First-principles data

## boron nitride (space group No. 216), Cr_B defect, charge -1, spin 2, about Cs symmetry, nucleus: B with 4 N at 1.50 to 1.59 Å, 2.59 Å from the atom with the most spin
HSE06 results
remark: in a test radical the isotropic part was over 25% off the all-electron value
principal ¹¹B hyperfine coupling constant of smallest magnitude: 1.06 MHz
middle ¹¹B hyperfine tensor eigenvalue (ordered by magnitude): 1.07 MHz
principal ¹¹B hyperfine coupling constant with the largest absolute value: 4.84 MHz
core spin-polarisation contribution to the ¹¹B Fermi contact term: -0.16 MHz